Simulation summary

When plattnerite (PbO2) is calculated with r²SCAN, the E_form is -1.0 eV per atom. Experimentally, PbO2 (P42/mnm) has a formation enthalpy of -277 kJ/mol, or -0.957 eV/atom (rutile, 298 K).
We ran DFT-LDA on Cu2CoPbSe4 (space group I-42m) (remark: doubtful: it includes the strain energy of another functional's geometry) and found that its E_form is 0.0 eV per atom.
When trigonal Nb2Ti3Mo4 (space group P-3m1, No. 164) is calculated with TM (remark: doubtful: it includes the strain energy of another functional's geometry), the E_form is -0.1 eV per atom.
When cubic YB12 (space group Fm-3m, No. 225) is calculated with GGA-PBEsol, the E_form is -0.3 eV per atom.
We ran N12 on monoclinic ordered ZnPbAs1.5P0.5 (space group C2, No. 5) and found that its E_form is 0.0 eV per atom.
We ran HSE on BaSrCa4P2Bi2 (space group I4mm) and found that its E_form is -1.1 eV per atom.
When trigonal MgCeNi2P2 (space group P-3m1, No. 164) is calculated with GGA-PBEsol, the E_form is -0.9 eV per atom.
When rhombohedral Hf3SnO8 (space group R-3m, No. 166) is calculated with GGA-PBEsol, the E_form is -3.1 eV per atom.
When rhombohedral Sn2Cd3S3Se2 (space group R3m, No. 160) is calculated with vdW-DF-cx (remark: doubtful: it includes the strain energy of another functional's geometry), the E_form is -0.5 eV per atom.
We ran r2SCAN+D3(BJ) on monoclinic C4H6Te4 (space group P2_1/c, No. 14) and found that its E_form is 0.2 eV per atom.
When trigonal In3AsSb2 (space group P-3m1, No. 164) (P3m1 order with 33% unlike pairs) is calculated with r²SCAN (remark: doubtful: a label or description may not fit the structure that was computed), the E_form is -0.1 eV per atom.
When orthorhombic Pb8S3O2SeTe2 (space group Pmm2, No. 25) is calculated with WC (remark: doubtful: it includes the strain energy of another functional's geometry), the E_form is -0.5 eV per atom.
When Rb2LiScH6 (space group Fm-3m) is calculated with RPA@r2SCAN (remark: doubtful: it includes the strain energy of another functional's geometry), the E_form is -0.4 eV per atom.
When orthorhombic Mo2TiCrN4 (space group Imma, No. 74) is calculated with BEEF-vdW (remark: doubtful: it includes the strain energy of another functional's geometry), the E_form is -0.5 eV per atom.
We ran SevenNet-l3i5 (machine-learned potential) on In2CS (space group I-42d) and found that its E_form is 0.1 eV per atom.
We ran SevenNet-0 (machine-learned potential) on triclinic ordered Zn0.75Cd0.25GeAs1.5Sb0.5 (space group P1, No. 1) and found that its E_form is -0.1 eV per atom.
We ran PET-OMat-S (machine-learned potential) on BaTiP2 (space group P4/nmm) and found that its E_form is -1.1 eV per atom.
When orthorhombic Mg5Pt6Al (space group Immm, No. 71) is calculated with r2SCAN+rVV10, the E_form is -0.9 eV per atom.
We ran PBEsol+D3 on orthorhombic Cd2GeO4 (space group Pbam, No. 55) (remark: doubtful: it includes the strain energy of another functional's geometry) and found that its E_form is -1.5 eV per atom.
When tetragonal Hf4Fe3Zn (space group P4/mmm, No. 123) is calculated with vdW-DF-cx, the E_form is -0.3 eV per atom.
We ran r²SCAN on tetragonal Co4AgTi5 (space group P4/mmm, No. 123) (remark: doubtful) and found that its E_form is -0.3 eV per atom.
When rhombohedral In5N3Sb2 (space group R3m, No. 160) is calculated with MACE-MPA-0 (machine-learned potential), the E_form is 0.1 eV per atom.
When triclinic ordered MgSnSb0.5P0.5As (space group P1, No. 1) is calculated with SevenNet-0 (machine-learned potential), the E_form is -0.3 eV per atom.
We ran rev-vdW-DF2 on trigonal Nb2ZrSe4Te2 (space group P-3m1, No. 164) and found that its E_form is -0.9 eV per atom.